[r2SCAN] La₂Ir₉Al₁₆ (Immm): states at the Fermi level per eV per atom of its element (La 5d) = 0.56, states at the Fermi level per eV per atom of its element (La 4f) = 0.066, states at the Fermi level per eV per atom of its element (Ir 5d) = 0.26, states at the Fermi level per eV per atom of its element (Al 3p) = 0.21
[r2SCAN] MgAg₁₂Al₆ (R3̄): mean Bader charge (Mg) = 1.58 e, mean Bader charge (Ag) = -0.57 e, mean Bader charge (Al) = 0.87 e